rev-vdW-DF2 gives W(CH₃)(CH)* dissociation into W(CH)* and CH₃* on W(110) a transition-state W–C bond length for the bond being broken of 2.93 Å, a magnitude of the TS imaginary frequency with the slab atoms held fixed of 140 cm-1, a Q_ads^TS (Bader, net) of -1.32 e and a zero-point energy correction to the forward activation energy of -0.01 eV.